First-principles data

LDA gives a (001)-oriented surface of AgCu6 (space group C2/m) (t_film = 17.2 Å) a density of states within about 0.2 eV of the Fermi level of 0.313 states/eV per atom.

LDA predicts that B2 YAu has a density of states within about 0.2 eV of the Fermi level of 0.611 states/eV per atom and a mean Fermi velocity of 6.017 10⁵ m/s.